Calculated properties

Al₇CuRu₈ (space group I4/mmm), biaxially strained by +0.5% in the (001) plane by r²SCAN -> cell volume per atom 13.3 Å³ per atom